Ti2V2GaS8 [Imm2]; PBEsol+DMFT; largest paramagnetic-state d-shell local moment at long times 0.918 μ_B; largest instantaneous d-electron local moment 1.980 μ_B
AgCoHf4 [P4/mmm], Cd incorporated on the Ag sublattice (CdAg), 1 out of 4; PBEsol+DMFT; largest paramagnetic-state d-shell local moment at long times 0.509 μ_B; largest instantaneous d-electron local moment 1.502 μ_B
Cr2W [I4/mmm], (001) slab, 13.2 Å thin film; PBEsol+DMFT; largest paramagnetic-state d-shell local moment at long times 1.836 μ_B; largest instantaneous d-electron local moment 2.708 μ_B; quasiparticle mass renormalisation 2.567
CrRh2 [P-62m], (10-10) slab, 6.1 Å thin film; PBEsol+DMFT; largest paramagnetic-state d-shell local moment at long times 3.939 μ_B; largest instantaneous d-electron local moment 4.105 μ_B
Mo2Ta2W3 [R-3m], (0001) slab, 12.9 Å thin film; PBEsol+DMFT; largest paramagnetic-state d-shell local moment at long times 0.095 μ_B; largest instantaneous d-electron local moment 1.755 μ_B; quasiparticle mass renormalisation 1.027
FePt2V [Pmmn], (100) slab, 8.6 Å thin film; PBEsol+DMFT; largest paramagnetic-state d-shell local moment at long times 2.510 μ_B; largest instantaneous d-electron local moment 2.758 μ_B
AlTi2W [P4/mmm]; PBEsol+DMFT; largest paramagnetic-state d-shell local moment at long times 0.034 μ_B; largest instantaneous d-electron local moment 1.611 μ_B
Ni7Ta [Fm-3m]; PBEsol+DMFT; largest paramagnetic-state d-shell local moment at long times 0.380 μ_B; largest instantaneous d-electron local moment 1.058 μ_B
VNi3Se4 [P-43m]; PBEsol+DMFT; largest paramagnetic-state d-shell local moment at long times 0.270 μ_B; largest instantaneous d-electron local moment 1.833 μ_B
Ga3Nb2Ti [P2/m]; PBEsol+DMFT; largest paramagnetic-state d-shell local moment at long times 0.144 μ_B; largest instantaneous d-electron local moment 1.708 μ_B; quasiparticle mass renormalisation 1.144
Co6Ga5Ge [Cmmm], (010) slab, 6.0 Å thin film; PBEsol+DMFT; largest paramagnetic-state d-shell local moment at long times 0.303 μ_B; largest instantaneous d-electron local moment 1.425 μ_B; quasiparticle mass renormalisation 1.593
GeMnY [P4/nmm]; PBEsol+DMFT; largest paramagnetic-state d-shell local moment at long times 2.509 μ_B; largest instantaneous d-electron local moment 2.975 μ_B
Fe2P-type FeMnP; PBEsol+DMFT; largest paramagnetic-state d-shell local moment at long times 2.798 μ_B; largest instantaneous d-electron local moment 3.120 μ_B
Co3FeNi3 [P6_3/m]; PBEsol+DMFT; largest paramagnetic-state d-shell local moment at long times 2.370 μ_B; largest instantaneous d-electron local moment 2.665 μ_B
CoITe [P2_1/m]; PBEsol+DMFT; largest paramagnetic-state d-shell local moment at long times 0.011 μ_B; largest instantaneous d-electron local moment 1.349 μ_B
NbSbZr [Pnma], (100) slab, 11.0 Å thin film; PBEsol+DMFT; largest paramagnetic-state d-shell local moment at long times 0.491 μ_B; largest instantaneous d-electron local moment 1.913 μ_B; quasiparticle mass renormalisation 1.135